Simulation summary

PET-OMat-S (machine-learned potential) run on trigonal AlIn3N6Sc2 (space group P31m) finished: elastic constant C44 = 55.25 GPa, Poisson's ratio (Voigt–Reuss–Hill average) = 0.316, longitudinal sound speed in the polycrystalline material = 6.402 km/s, transverse sound velocity vt of the polycrystalline aggregate = 3.320 km/s, ΘD (elastic) = 453.2 K